formula & space group & case & functional & remark & result & experimental value \\
\hline
ordered SnS0.5Se0.5 & No. 38 & two-dimensional crystal, 3-layer slab & DFT-LDA & doubtful & harmonic mean of the directional hole effective masses 0.132 m_0 & - \\
rutile tungsten dioxide(110) & No. 136 & 3.5-Å-thick slab & DFT (PBEsol) & - & mean nearest-neighbour distance 1.959 Å; height difference between the highest and lowest nuclei in the film 2.736 Å; shortest interatomic distance 1.912 Å & - \\
PtAu & No. 166 & - & EAM (force field) & - & average volume per atom 16.0 Å3/atom & - \\
HfTiN2 & Pmmn & Ge substituting for Ti, 1 in 8 & PET-OMat-S (machine-learned potential) & - & ΔE_sub 5.35 eV & - \\
InTe & P-6m2 & sheet, 2 layers & PBE+D3 & doubtful & conduction band minimum below the vacuum level 4.02 eV & - \\
orthorhombic InS & Pnnm & (010) surface, 16.0 Å film & DFT (PBEsol) & - & mean nearest-neighbour distance 2.552 Å; height difference between the highest and lowest nuclei in the film 13.29 Å; shortest interatomic distance 2.526 Å & - \\
LaYH2O4 & No. 6 & H(i)⁰, 32-atom supercell, referenced to the pure elements & revPBE & doubtful: it includes the strain energy of another functional's geometry & formation energy 2.35 eV & - \\
ZnO & F-43m & (110) surface, 4.8 Å film & rigid-ion Morse (force field) & - & specific surface energy 1.29 J/m2 & - \\
BaZrPI & R3m & (11-20) surface, 4.1 Å film & DFT (PBEsol) & - & density of electronic states g(E) within roughly 0.2 eV on either side of the Fermi level 1.167 states/eV per atom & - \\
HfSnSi2O8 & No. 71 & - & MACE-MPA-0 (machine-learned potential) & - & average volume per atom 10.2 Å3/atom & - \\
KYF2I2 & No. 160 & S(I) (6-fold site), substituted fraction x = 1/8 & DFT-LDA & doubtful & cell spin magnetic moment 0.000 Bohr magnetons; maximum atom-resolved spin moment 0.000 Bohr magnetons & - \\
AgSnSe2 & R-3m & neutral Sn vacancy, 28-atom cell, from the pure elements & WC & doubtful: it includes the strain energy of another functional's geometry & formation energy 2.02 eV & - \\
CsI3 & Pnma & (001) surface, 10.5 Å film & MACE-MPA-0 (machine-learned potential) & - & specific surface energy 0.07 J/m2 & - \\
α-Sn & Fd-3m & (001) surface, 19.9 Å film, hydrogen-capped & DFT-LDA & - & calculated energy gap 0.00 eV & bulk Sn (α (gray tin), Fd-3m): band gap 0.0 eV (zero-gap) \\
Sc2Pt3Si2 & - & (010) surface slab, ~9 Å thick & DFT (PBE) & - & density of electronic states g(E) within roughly 0.2 eV on either side of the Fermi level 0.483 states/eV per atom & - \\
ordered Cd0.4Zn0.6S0.8Se0.2 & No. 160 & - & PET-MAD-S 1.6 (machine-learned potential) & - & average volume per atom 22.4 Å3/atom & - \\